{"compound": "4H-silicon carbide", "system": "pair made of a F-on-C substitution and a C vacancy, on the hexagonal site of C and the quasi-cubic site of C, net spin 0 μB at charge +1 and 1 μB at charge 0, in a metastable form at charge 0", "method": "DFT (r2SCAN)", "remark": "it has rearranged away from the named sites; such values missed their lab check", "reorganisation energy λ for q = +1, starting at the q = 0 equilibrium geometry [eV]": 0.47, "Huang–Rhys factor for lattice relaxation after the charge-state change 0 → +1, evaluated in charge state +1": 9.8, "effective mode energy in charge state +1, one-dimensional +1/0 configuration coordinate [meV]": 42, "reorganisation energy λ for q = 0, starting at the q = +1 equilibrium geometry [eV]": 0.43, "Huang–Rhys factor for lattice relaxation after the charge-state change +1 → 0, evaluated in charge state 0": 8.6, "effective mode energy in charge state 0, one-dimensional +1/0 configuration coordinate [meV]": 44}
{"compound": "zinc-blende ZnS", "space_group": "#216", "system": "interstitial H atom, net spin 1 μB at charge 0 and 0 μB at charge -1", "method": "DD-r²SCAN", "remark": "one charge is never the lowest (negative U); such values missed their lab check", "reorganisation energy λ for q = 0, starting at the q = -1 equilibrium geometry [eV]": 0.98, "Huang–Rhys factor for lattice relaxation after the charge-state change -1 → 0, evaluated in charge state 0": 57, "effective mode energy in charge state 0, one-dimensional 0/-1 configuration coordinate [meV]": 16, "reorganisation energy λ for q = -1, starting at the q = 0 equilibrium geometry [eV]": 1.05, "Huang–Rhys factor for lattice relaxation after the charge-state change 0 → -1, evaluated in charge state -1": 50, "effective mode energy in charge state -1, one-dimensional 0/-1 configuration coordinate [meV]": 20}
{"compound": "alpha-Al2O3", "space_group": "R-3c", "system": "C on O's site, net spin 0 μB at charge +6 and 1 μB at charge +5, in a metastable form at charge +5", "method": "hybrid DFT (HSE06)", "remark": "it has rearranged away from the named sites; one charge is never the lowest (negative U); the same atoms are lower as another defect; an unsure charge correction; such values missed their lab check", "reorganisation energy λ for q = +6, starting at the q = +5 equilibrium geometry [eV]": 1.78, "Huang–Rhys factor for lattice relaxation after the charge-state change +5 → +6, evaluated in charge state +6": 40, "effective mode energy in charge state +6, one-dimensional +6/+5 configuration coordinate [meV]": 38, "reorganisation energy λ for q = +5, starting at the q = +6 equilibrium geometry [eV]": 1.88, "Huang–Rhys factor for lattice relaxation after the charge-state change +6 → +5, evaluated in charge state +5": 39, "effective mode energy in charge state +5, one-dimensional +6/+5 configuration coordinate [meV]": 42}
{"compound": "monoclinic HfO2", "space_group": "P21/c", "system": "Ba on Hf's site next to a vacancy of O, on the O site with 3 Hf neighbours at a mean 2.08 Å, net spin 1 μB at charge -1 and 0 μB at charge -2", "method": "hybrid DFT (HSE06)", "remark": "such values missed their lab check", "reorganisation energy λ for q = -1, starting at the q = -2 equilibrium geometry [eV]": 0.96, "Huang–Rhys factor for lattice relaxation after the charge-state change -2 → -1, evaluated in charge state -1": 29, "effective mode energy in charge state -1, one-dimensional -1/-2 configuration coordinate [meV]": 26, "reorganisation energy λ for q = -2, starting at the q = -1 equilibrium geometry [eV]": 0.87, "Huang–Rhys factor for lattice relaxation after the charge-state change -1 → -2, evaluated in charge state -2": 27, "effective mode energy in charge state -2, one-dimensional -1/-2 configuration coordinate [meV]": 24}